## cubic scandium rhodium boride ScRh3B (Pm-3m), r²SCAN geometry
HSE06 + Boltzmann transport with a constant mean free path results
remark: the same calculation in r2SCAN missed its lab check
ordinary weak-field Hall coefficient at 295 K (negative if electron-like): 0.769 ×10⁻¹⁰ m³/C

## cubic YAuPb intermetallic (F-43m)
RPBE + Boltzmann transport with electron-phonon scattering results
remark: the same calculation in r2SCAN missed its lab check on Hall coefficients for a constant mean free path; it has a gap, or nearly one, in some functional, so may be no metal; may not be converged; the functionals disagree on the Hall coefficient's sign
ordinary weak-field Hall coefficient at 295 K (negative if electron-like): 17.6 ×10⁻¹⁰ m³/C
phonon-limited Hall mobility at 295 K: 11 cm²/(V s)

## Li4RhH4 (I4/m), r2SCAN structure
r2SCAN + SOC + Boltzmann transport with a constant relaxation time results
remark: the same calculation in r2SCAN missed its lab check on Hall coefficients for a constant mean free path; a component's sign depends on the scattering that is assumed
ordinary weak-field Hall coefficient at 295 K (negative if electron-like) (field along a): 0.290 ×10⁻¹⁰ m³/C
ordinary weak-field Hall coefficient at 295 K (negative if electron-like) (field along c): -7.55 ×10⁻¹⁰ m³/C
ordinary weak-field Hall coefficient at 295 K (negative if electron-like) (averaged over directions): -2.32 ×10⁻¹⁰ m³/C

## MoSi2-type PdZr2, r²SCAN geometry
HSE06 + Boltzmann transport with a constant mean free path results
remark: the same calculation in r2SCAN missed its lab check
ordinary weak-field Hall coefficient at 295 K (negative if electron-like) (field along a): 2.70 ×10⁻¹⁰ m³/C
ordinary weak-field Hall coefficient at 295 K (negative if electron-like) (field along c): -0.689 ×10⁻¹⁰ m³/C
ordinary weak-field Hall coefficient at 295 K (negative if electron-like) (averaged over directions): 1.57 ×10⁻¹⁰ m³/C

## La4Pb3 (I-43d), r2SCAN structure
LAK + Boltzmann transport with a constant mean free path results
remark: the same calculation in r2SCAN missed its lab check; its Fermi surface is small, so slight doping could change this greatly; it has a gap, or nearly one, in some functional, so may be no metal; the mean Hall coefficient's sign depends on the scattering that is assumed
ordinary weak-field Hall coefficient at 295 K (negative if electron-like): -202 ×10⁻¹⁰ m³/C

## orthorhombic CaAuAl intermetallic (Pnma), r2SCAN-relaxed structure, b < a < c
HSE06 + Boltzmann transport with a constant mean free path results
remark: the same calculation in r2SCAN missed its lab check
ordinary weak-field Hall coefficient at 295 K (negative if electron-like) (field along a): 0.357 ×10⁻¹⁰ m³/C
ordinary weak-field Hall coefficient at 295 K (negative if electron-like) (field along b): -0.776 ×10⁻¹⁰ m³/C
ordinary weak-field Hall coefficient at 295 K (negative if electron-like) (field along c): 0.086 ×10⁻¹⁰ m³/C
ordinary weak-field Hall coefficient at 295 K (negative if electron-like) (averaged over directions): -0.111 ×10⁻¹⁰ m³/C

## LiIr (P-6m2), r2SCAN structure
PBEsol + Boltzmann transport with a constant mean free path results
remark: the same calculation in r2SCAN missed its lab check; so anisotropic that a polycrystal's value can lie far from the mean; numerically unsure, as it hardly conducts in one direction
ordinary weak-field Hall coefficient at 295 K (negative if electron-like) (field along a): 1.10 ×10⁻¹⁰ m³/C
ordinary weak-field Hall coefficient at 295 K (negative if electron-like) (field along c): 1.09 ×10⁻¹⁰ m³/C
ordinary weak-field Hall coefficient at 295 K (negative if electron-like) (averaged over directions): 1.10 ×10⁻¹⁰ m³/C

## monoclinic copper tin sulfide Cu5Sn2S7 (C2), crystal structure from r²SCAN, cell edges b, c, a in order of increasing length
HSE06 + Boltzmann transport with a constant relaxation time results
remark: the same calculation in r2SCAN missed its lab check on Hall coefficients for a constant mean free path
ordinary weak-field Hall coefficient at 295 K (negative if electron-like) (averaged over directions): 14.6 ×10⁻¹⁰ m³/C

## Td-tantalum iridium telluride, r²SCAN geometry, a < b < c setting
r2SCAN + SOC + Boltzmann transport with a constant relaxation time results
remark: the same calculation in r2SCAN missed its lab check on Hall coefficients for a constant mean free path; without dispersion, so weakly bound layers or chains may lie too far apart; its Fermi surface is small, so slight doping could change this greatly; a component's sign depends on the scattering that is assumed; so anisotropic that a polycrystal's value can lie far from the mean; numerically unsure, as it hardly conducts in one direction
ordinary weak-field Hall coefficient at 295 K (negative if electron-like) (field along a): 758 ×10⁻¹⁰ m³/C
ordinary weak-field Hall coefficient at 295 K (negative if electron-like) (field along b): 168 ×10⁻¹⁰ m³/C
ordinary weak-field Hall coefficient at 295 K (negative if electron-like) (field along c): -67.7 ×10⁻¹⁰ m³/C
ordinary weak-field Hall coefficient at 295 K (negative if electron-like) (averaged over directions): 286 ×10⁻¹⁰ m³/C

## LaAg2In (Fm-3m), r2SCAN structure
r2SCAN + Boltzmann transport with a constant mean free path results
remark: this method missed its lab check; the lattice has imaginary phonons at 295 K in one or more functionals
ordinary weak-field Hall coefficient at 295 K (negative if electron-like): 3.83 ×10⁻¹⁰ m³/C

## tetragonal lutetium nickel arsenide LuNi4As2 (P42/mnm), r²SCAN geometry
r2SCAN + SOC + Boltzmann transport with a constant relaxation time results
remark: the same calculation in r2SCAN missed its lab check on Hall coefficients for a constant mean free path; the mean Hall coefficient's sign depends on the scattering that is assumed; so anisotropic that a polycrystal's value can lie far from the mean
ordinary weak-field Hall coefficient at 295 K (negative if electron-like) (field along a): 1.30 ×10⁻¹⁰ m³/C
ordinary weak-field Hall coefficient at 295 K (negative if electron-like) (field along c): 6.89 ×10⁻¹⁰ m³/C
ordinary weak-field Hall coefficient at 295 K (negative if electron-like) (averaged over directions): 3.16 ×10⁻¹⁰ m³/C

## hafnium lead carbide MAX phase, r²SCAN geometry
LAK + Boltzmann transport with a constant relaxation time results
remark: the same calculation in r2SCAN missed its lab check on Hall coefficients for a constant mean free path; so anisotropic that a polycrystal's value can lie far from the mean
ordinary weak-field Hall coefficient at 295 K (negative if electron-like) (field along a): -4.21 ×10⁻¹⁰ m³/C
ordinary weak-field Hall coefficient at 295 K (negative if electron-like) (field along c): -0.994 ×10⁻¹⁰ m³/C
ordinary weak-field Hall coefficient at 295 K (negative if electron-like) (averaged over directions): -3.14 ×10⁻¹⁰ m³/C

## trigonal titanium oxide Ti3O (P312), r²SCAN geometry
r2SCAN + Boltzmann transport with a constant mean free path results
remark: this method missed its lab check; a component's sign depends on the scattering that is assumed; the bands' parts of the mean Hall coefficient nearly cancel, so unequal scattering could change even its sign
ordinary weak-field Hall coefficient at 295 K (negative if electron-like) (field along a): -4.34 ×10⁻¹⁰ m³/C
ordinary weak-field Hall coefficient at 295 K (negative if electron-like) (field along c): -0.911 ×10⁻¹⁰ m³/C
ordinary weak-field Hall coefficient at 295 K (negative if electron-like) (averaged over directions): -3.20 ×10⁻¹⁰ m³/C

## hexagonal Laves phase Be2Mo, r²SCAN geometry
r2SCAN + SOC + Boltzmann transport with a constant relaxation time results
remark: the same calculation in r2SCAN missed its lab check on Hall coefficients for a constant mean free path; the mean Hall coefficient's sign depends on the scattering that is assumed
ordinary weak-field Hall coefficient at 295 K (negative if electron-like) (field along a): -3.04 ×10⁻¹⁰ m³/C
ordinary weak-field Hall coefficient at 295 K (negative if electron-like) (field along c): 2.43 ×10⁻¹⁰ m³/C
ordinary weak-field Hall coefficient at 295 K (negative if electron-like) (averaged over directions): -1.22 ×10⁻¹⁰ m³/C

## orthorhombic molybdenum nickel phosphide Mo2Ni6P3 (Pmmn), after r2SCAN structural relaxation, unit cell with a < c < b
PBEsol + Boltzmann transport with a constant mean free path results
remark: the same calculation in r2SCAN missed its lab check
ordinary weak-field Hall coefficient at 295 K (negative if electron-like) (field along a): 4.20 ×10⁻¹⁰ m³/C
ordinary weak-field Hall coefficient at 295 K (negative if electron-like) (field along b): 7.45 ×10⁻¹⁰ m³/C
ordinary weak-field Hall coefficient at 295 K (negative if electron-like) (field along c): 2.97 ×10⁻¹⁰ m³/C
ordinary weak-field Hall coefficient at 295 K (negative if electron-like) (averaged over directions): 4.87 ×10⁻¹⁰ m³/C

## hexagonal CaAuBi intermetallic (P63mc), r²SCAN geometry
LAK + Boltzmann transport with a constant mean free path results
remark: the same calculation in r2SCAN missed its lab check; without dispersion, so weakly bound layers or chains may lie too far apart; its Fermi surface is small, so slight doping could change this greatly; the mean Hall coefficient's sign depends on the scattering that is assumed; so anisotropic that a polycrystal's value can lie far from the mean
ordinary weak-field Hall coefficient at 295 K (negative if electron-like) (field along a): 57.6 ×10⁻¹⁰ m³/C
ordinary weak-field Hall coefficient at 295 K (negative if electron-like) (field along c): -75.4 ×10⁻¹⁰ m³/C
ordinary weak-field Hall coefficient at 295 K (negative if electron-like) (averaged over directions): 13.3 ×10⁻¹⁰ m³/C

## Zr5NiSb3 (P63/mcm), r2SCAN structure
r2SCAN + SOC + Boltzmann transport with a constant relaxation time results
remark: the same calculation in r2SCAN missed its lab check on Hall coefficients for a constant mean free path; the mean Hall coefficient's sign depends on the scattering that is assumed; so anisotropic that a polycrystal's value can lie far from the mean
ordinary weak-field Hall coefficient at 295 K (negative if electron-like) (field along a): -0.230 ×10⁻¹⁰ m³/C
ordinary weak-field Hall coefficient at 295 K (negative if electron-like) (field along c): -5.89 ×10⁻¹⁰ m³/C
ordinary weak-field Hall coefficient at 295 K (negative if electron-like) (averaged over directions): -2.12 ×10⁻¹⁰ m³/C

## TaPtTe5 (Cmcm), r2SCAN structure, axes a < b < c
PBEsol + Boltzmann transport with a constant relaxation time results
remark: the same calculation in r2SCAN missed its lab check on Hall coefficients for a constant mean free path; without dispersion, so weakly bound layers or chains may lie too far apart; so anisotropic that a polycrystal's value can lie far from the mean
ordinary weak-field Hall coefficient at 295 K (negative if electron-like) (field along a): 0.865 ×10⁻¹⁰ m³/C
ordinary weak-field Hall coefficient at 295 K (negative if electron-like) (field along b): 5.81 ×10⁻¹⁰ m³/C
ordinary weak-field Hall coefficient at 295 K (negative if electron-like) (field along c): 2.44 ×10⁻¹⁰ m³/C
ordinary weak-field Hall coefficient at 295 K (negative if electron-like) (averaged over directions): 3.04 ×10⁻¹⁰ m³/C

## hexagonal Pd2Ge (P-62m), r2SCAN structure
PBEsol + Boltzmann transport with a constant mean free path results
remark: the same calculation in r2SCAN missed its lab check; the mean Hall coefficient's sign depends on the scattering that is assumed
ordinary weak-field Hall coefficient at 295 K (negative if electron-like) (field along a): 4.90 ×10⁻¹⁰ m³/C
ordinary weak-field Hall coefficient at 295 K (negative if electron-like) (field along c): -3.10 ×10⁻¹⁰ m³/C
ordinary weak-field Hall coefficient at 295 K (negative if electron-like) (averaged over directions): 2.23 ×10⁻¹⁰ m³/C

## tetragonal HfGeTe (P4/nmm), r²SCAN geometry
LAK + Boltzmann transport with a constant relaxation time results
remark: the same calculation in r2SCAN missed its lab check on Hall coefficients for a constant mean free path; so anisotropic that a polycrystal's value can lie far from the mean
ordinary weak-field Hall coefficient at 295 K (negative if electron-like) (field along a): -1.02 ×10⁻¹⁰ m³/C
ordinary weak-field Hall coefficient at 295 K (negative if electron-like) (field along c): 1.52 ×10⁻¹⁰ m³/C
ordinary weak-field Hall coefficient at 295 K (negative if electron-like) (averaged over directions): -0.172 ×10⁻¹⁰ m³/C

## Ba3Hg10In (Immm), r2SCAN structure, axes a < b < c
LAK + Boltzmann transport with a constant relaxation time results
remark: the same calculation in r2SCAN missed its lab check on Hall coefficients for a constant mean free path; a component's sign depends on the scattering that is assumed
ordinary weak-field Hall coefficient at 295 K (negative if electron-like) (field along a): 1.83 ×10⁻¹⁰ m³/C
ordinary weak-field Hall coefficient at 295 K (negative if electron-like) (field along b): -2.35 ×10⁻¹⁰ m³/C
ordinary weak-field Hall coefficient at 295 K (negative if electron-like) (field along c): -9.55 ×10⁻¹⁰ m³/C
ordinary weak-field Hall coefficient at 295 K (negative if electron-like) (averaged over directions): -3.35 ×10⁻¹⁰ m³/C

## orthorhombic lutetium cobalt germanide LuCoGe2 (Cmcm), after r2SCAN structural relaxation, unit cell with a < c < b
r2SCAN + Boltzmann transport with a constant relaxation time results
remark: this method missed its lab check on Hall coefficients for a constant mean free path; so anisotropic that a polycrystal's value can lie far from the mean
ordinary weak-field Hall coefficient at 295 K (negative if electron-like) (field along a): 2.79 ×10⁻¹⁰ m³/C
ordinary weak-field Hall coefficient at 295 K (negative if electron-like) (field along b): 0.457 ×10⁻¹⁰ m³/C
ordinary weak-field Hall coefficient at 295 K (negative if electron-like) (field along c): 1.31 ×10⁻¹⁰ m³/C
ordinary weak-field Hall coefficient at 295 K (negative if electron-like) (averaged over directions): 1.52 ×10⁻¹⁰ m³/C

## cubic Laves phase Cr2Ta, r²SCAN geometry
r2SCAN + Boltzmann transport with a constant mean free path results
remark: this method missed its lab check
ordinary weak-field Hall coefficient at 295 K (negative if electron-like): 0.896 ×10⁻¹⁰ m³/C

## triclinic KHg intermetallic (P-1), r²SCAN geometry, a < b < c setting
HSE06 + Boltzmann transport with a constant mean free path results
remark: the same calculation in r2SCAN missed its lab check; a component's sign depends on the scattering that is assumed; so anisotropic that a polycrystal's value can lie far from the mean
ordinary weak-field Hall coefficient at 295 K (negative if electron-like) (averaged over directions): -3.31 ×10⁻¹⁰ m³/C